- W/a-HfO2/W metal–insulator–metal (MIM) stack with (110) electrode faces, interface 1: LAK (remark: one small model of the interface; the same calculation in HSE06 failed its lab check on electron barriers) hole barrier height from the Fermi level to the oxide VBM 3.30 eV